## La2O3 (space group P-3m1), A-type structure, in shear on (11-20) along [0001], other stresses relaxed
r²SCAN results
remark: the indices depend on the axes' setting, which may be turned 180° about c from the usual one
distance between the La-O neighbours that the load stretches most (at 17.5% shear strain): 3.337 Å
distance between the La-O neighbours that the load stretches most (at 21% shear strain): 3.493 Å
distance between the La-O neighbours that the load stretches most (at 24.5% shear strain): 3.646 Å
distance between the La-O neighbours that the load stretches most (at 28% shear strain): 3.791 Å
distance between the La-O neighbours that the load stretches most (at 31.5% shear strain): 3.931 Å
distance between the La-O neighbours that the load stretches most (at 35% shear strain): 4.062 Å